Calculated properties

crystal & system & theory & remark & result \\
\hline
InGaZnO$_4$ quenched into the amorphous state at 270 K ps⁻¹ & Ga atom (bonded to 5 O; to 4 O without the defect; 3.81 Å from the defect) at an O vacancy holding two H (charge +2; as one H on metal and a hydroxyl; the missing O was bonded to 1 In, 1 Ga and 2 Zn; nearest metals Ga at 1.8 Å, Zn at 2.1 Å, In at 2.3 Å, Zn at 2.5 Å and Zn at 3.3 Å) & HSE06 on r2SCAN geometries & such values missed their lab check; a learned potential made the glass & ⁷¹Ga NMR quadrupolar coupling parameter C_Q -12.0 MHz \\
In-Ga-Zn oxide (amorphous, 2:3:1 metal atomic ratio) & Ga atom (bonded to 5 O at 1.85 to 2.19 Å), non-defective cell, melt-quench realization 2 & r2SCAN with semicore states & such values missed their lab check; a learned potential made the glass & ⁷¹Ga NMR quadrupolar coupling parameter C_Q 8.2 MHz \\
In-Ga-Zn oxide (amorphous, 2:1:1 metal atomic ratio) & Ga atom (bonded to 4 O; 3.99 Å from the defect) at an O vacancy holding one H (charge +1; as H on metal; the missing O was bonded to 3 In and 1 Zn; nearest metals In at 1.9 Å, In at 2.2 Å, In at 2.3 Å, Ga at 3.5 Å and Zn at 3.5 Å) & r2SCAN & such values missed their lab check; a learned potential made the glass; includes a lasting rearrangement of the glass & ⁷¹Ga NMR quadrupolar coupling parameter C_Q 18.0 MHz; electric field gradient asymmetry parameter 0.38 \\
Ga$_2$O$_3$ in the amorphous phase & Ga atom (bonded to 4 O; 3.88 Å from the defect) at an O vacancy (charge 0; the missing O was bonded to 3 Ga; nearest metals Ga at 1.3 Å, Ga at 1.7 Å, Ga at 2.4 Å, Ga at 3.3 Å and Ga at 3.7 Å) & r2SCAN & such values missed their lab check; a learned potential made the glass & ⁷¹Ga NMR quadrupolar coupling parameter C_Q 21.1 MHz; electric field gradient asymmetry parameter 0.67 \\